Simulation summary

Task: estimate the HSE06 on r2SCAN+rVV10 geometries result for a freestanding (100)-oriented nonpolar Pbcn ZrO₂ thin film with a thickness of 6 cation layers (Miller indices referred to a 5.0 × 5.6 × 5.2 Å cell, 1 HF adsorbed per 29 Å² surface cell on each side) (remark: not checked against measurements; the Pbcn crystal isn't quite a minimum; the bare film is only metastable).
Answer: E_ads per HF on the clean slab (negative if exothermic) -2.607 eV

Q: What does r2SCAN on r2SCAN+rVV10 geometries give for a free-standing (100) film of 6 cation layers cut from antipolar orthorhombic (Pbca) HfO2 (indexed on a 10.0 × 5.2 × 5.0 Å cell, with 2 × (O added as a peroxide) on each face per 26 Å² cell) (remark: not checked against measurements; the bare film is only metastable)?
A: The surface peroxide formation energy E_f per extra O atom (bare slab reference, O₂ reservoir, negative if favorable) is 0.148 eV.